Calculated properties

With optB88-vdW, we obtain for K3LiF4 [Pm-3m] (remark: doubtful: the cell and its end members may not have kept one structure) an energy of mixing from LiF and KF in the Fm-3m structure of 167.4 meV/atom.